Simulation summary

Compound	Symmetry	System	Theory	Remark	Result
Cu solute atom at the [1-10]-axis Σ3 symmetric tilt CSL boundary on the (112) plane of bcc Mo	-	one solute atom per 0.73 nm²	RPBE	only its sign in r2SCAN was checked against measurements	Rice-Wang strengthening energy per solute atom (positive = strengthening, negative = embrittling), solute in its most stable site on either fracture surface -0.91 eV
aqueous cleavage of the Si-H bond of Si(SiH3)3-H (a cluster model of silicon) by water (helped by F⁻)	-	3 further explicit waters, etchant at 1 mol/L, associative path	r2SCAN-D4/SMD//B3LYP-D4	this method missed its lab check	free energy of the pre-reaction complex with respect to the isolated reactants at 25 °C 27.9 kJ/mol; Gibbs free energy of the first transition state (Si-O bond formation and 2 H transfers) relative to the separated reactants at 25 °C 101.4 kJ/mol; G(adduct intermediate) − G(separated reactants) at 25 °C 97.7 kJ/mol; free energy of the Si–H cleavage/H-transfer transition state TS2 at 25 °C relative to the reactants at infinite separation 132.9 kJ/mol; G(product complex) − G(separated reactants) at 25 °C -22.7 kJ/mol
CH2CHCH + O → CHCHCH + OH reaction with all species adsorbed on Rh(211)	-	-	harmonic transition-state theory on rev-vdW-DF2	this method missed its lab check on barriers	common logarithm of the rate constant of the forward reaction in s⁻¹ per site, at 200 °C and unit coverages 2.7; common logarithm of the rate constant of the forward reaction in s⁻¹ per site, at 300 °C and unit coverages 4.4; common logarithm of the rate constant of the forward reaction in s⁻¹ per site, at 400 °C and unit coverages 5.7; log10 of the reverse rate constant in s⁻¹ at 300 °C, per site at unit coverages 0.9
SiGe (F-43m) with C on 3.12% of the Ge sites (7.3×10²⁰ cm⁻³)	-	ordered alloy, periodic array of neutral dopants, at the undoped r2SCAN lattice, no spin-orbit coupling	TASK on r2SCAN geometries	the same calculation in HSE06 missed its lab check; other states lie between the host-like edges	calculated change in the gap between the host-like VBM and CBM on doping -0.045 eV
diamond cubic silicon	Fd-3m, no. 227	vanadium interstitial, in its lowest form at each charge	DD-r2SCAN	-	isotropic elastic dipole in charge state +2 with the Fermi level at the VBM (positive for lattice expansion) 5.1 eV
Al-terminated Al3Ti(110) with an adlayer of CHC	-	1.4 nm² cell	rev-vdW-DF2	the surface itself rearranges	work function at an adsorbate density of 4.3 nm⁻² 4.00 eV; work function at an adsorbate density of 5.0 nm⁻² 3.89 eV; work function at an adsorbate density of 5.7 nm⁻² 3.96 eV; work function at an adsorbate density of 7.1 nm⁻² 3.70 eV; mean net charge per adsorbate from Bader analysis, coverage 7.1 per nm² -2.70 e
missing O atom near the interface of amorphous HfO2 with amorphous SiO2	-	2.0 Å into the amorphous HfO2 from interface 1, total charge +2, reaction: H in the O vacancy + H on a nearby anion → the vacancy + H2	HSE06 hybrid DFT	one path at one site in one model; may include a change elsewhere in the stack; not checked against measurements	ΔE‡ (forward) 1.02 eV; E_TS − E_FS 0.13 eV; reaction energy ΔE_r (E_FS − E_IS) 0.88 eV
a-InGaZnO (In:Ga:Zn = 1:3:6)	-	O atom (bonded to 1 Ga and 2 Zn; 3.18 Å from the defect) at interstitial H (charge -1; as a hydroxyl; nearest metals Zn at 2.4 Å, Ga at 2.4 Å, Zn at 2.6 Å, Ga at 2.9 Å and Zn at 3.2 Å)	LAK on r2SCAN geometries	such values missed their lab check; a learned potential made the glass; it may ionize in a larger cell; metals trap two of the electrons, and in HSE06 such forms are almost never as stable as charge +1	C_Q(¹⁷O) 4.83 MHz
one Ir adatom on free-standing monolayer h-BN with a four-atom hole (one N and its three neighbours) whose 6 rim atoms are replaced by O	-	-	rev-vdW-DF2 on r2SCAN+rVV10 geometries	the same calculation in r2SCAN+rVV10 missed its lab check	binding energy at the most stable site, relative to the free atom (positive = bound) 0.58 eV; transition-state energy relative to the isolated atom, for passage through the sheet 0.03 eV; lowest-energy-site energy with respect to an adatom on the pristine monolayer 0.42 eV; transition-state energy of through-layer migration, adatom on the pristine layer as reference 1.02 eV
V-doped 2H-MoSe2 (P63/mmc) with 3.12% of Mo sites substituted (5.0×10²⁰ cm⁻³)	-	bulk layered crystal, periodic array of neutral dopants, at the undoped r2SCAN+rVV10 lattice, no spin-orbit coupling	LAK on r2SCAN+rVV10 geometries	not checked against measurements	energy of the conduction valley at 0.25 of the way from K to H relative to the band edge (undoped host) 0.172 eV; change on doping in the energy of the conduction valley at 0.25 of the way from K to H relative to the band edge -0.015 eV; depth of the valence valley at K below the valence band edge (undoped host) 0.315 eV; change on doping in the depth of the valence valley at K below the valence band edge -0.053 eV
a-InGaZnO (In:Ga:Zn = 5:1:6)	-	O atom (neighbours Zn at 2.00 Å (which has 4 O), Zn at 2.19 Å (5 O), In at 2.19 Å (6 O), In at 2.21 Å (6 O)), defect-free, quenched sample 3, 1 eV broadening, energy scale calibrated to ZnO's measured peak	r2SCAN with half a core hole	such values missed their lab check; a learned potential made the glass	oxygen K-edge XAS onset (0.25 Mb cross-section threshold) 531.37 eV; O K-edge absorption centroid position in the 528–548 eV window 538.13 eV; X-ray absorption peak energy E_p (O K edge, 1st of 2 peaks) 534.0 eV; E_peak (O K-edge XAS, 2nd of 2 peaks) 538.1 eV
the reaction 4 IrF6(g) + 11 SiH3CH3(g) → Ir4Si5(s) + 6 SiF4(g) + 11 H2(g) + 11 CH4(g)	-	-	ωB97M-V with measured sublimation enthalpies and rev-vdW-DF2's formation energy of the solid	this method missed its lab check	ΔH_r at 298 K -70.69 eV
bare Ru(0001) surface	-	reaction HfCp(NMe2)3 → C11H22HfN3* + H* (by C-H scission; HfCp(NMe2)3 = (cyclopentadienyl)tris(dimethylamido)hafnium) at a full inhibitor layer of ethanethiol (bound by EtSH → C2H5S* + ½ H2; 6.3 per nm²), less one molecule per cell,, 1.57 nm² cell, gas at 10 Pa	transition-state theory on optB88-vdW//r2SCAN+rVV10	not checked against measurements; an unconfirmed saddle; assumes that the H is carried off; other bonds change too; the inhibitors move aside, over an unknown barrier; with estimated vibrations	common logarithm of the net per-site reaction rate in s⁻¹ at 150 °C, competition from other reactions ignored -18.3; common logarithm of the net per-site reaction rate in s⁻¹ at 250 °C, competition from other reactions ignored -16.1; common logarithm of the net per-site reaction rate in s⁻¹ at 350 °C, competition from other reactions ignored -14.6
[Cu(C5H5N)(H2O)2]⁺(aq)	-	distorted T-shaped, singlet, ligand bound by 1 ring N; ligand, in any protonation state: pyridine	B3LYP-D4/C-PCM with no outer waters	-	Cu–N(ring) distance 1.926 angstrom; min. Cu–water bond length 1.986 angstrom; longest Cu–OH2 bond length 2.280 angstrom
a-InGaZnO (In:Ga:Zn = 2:1:2)	-	H atom (of a hydroxyl; nearest O at 1.017 and 1.59 Å; its O has Zn at 1.91 Å (which has 4 O), Zn at 2.03 Å (4 O), In at 2.28 Å (6 O)) at interstitial H (charge -1; as a hydroxyl; nearest metals Zn at 2.4 Å, In at 2.5 Å, Zn at 2.7 Å, Zn at 2.7 Å and In at 2.9 Å)	r2SCAN meta-GGA	such values missed their lab check, which had only other elements; a learned potential made the glass; metals trap two of the electrons, and in HSE06 such forms are almost never as stable as charge +1; includes a lasting rearrangement of the glass	²H quadrupolar coupling constant (C_Q) 0.160 MHz; quadrupolar asymmetry parameter η_Q 0.12
monoclinic hafnium oxide	P21/c, no. 14	Ti_{Hf}, neutral, 1e20 defects/cm³, 300 K, relaxation-time approximation	r2SCAN + T-matrix and Boltzmann transport	this method missed its lab check; the host's anharmonic force constants fit less well than usual	phonon frequency at 50% cumulative lattice thermal conductivity 2.2 THz; MFP at the 50% point of the phonon thermal conductivity accumulation function 41 nm